{"compound": "CsRb4Li4Mg6H7F14", "space_group": "Cmmm, orthorhombic", "method": "r2SCAN+rVV10", "net magnetic moment [μB/atom]": 0.00}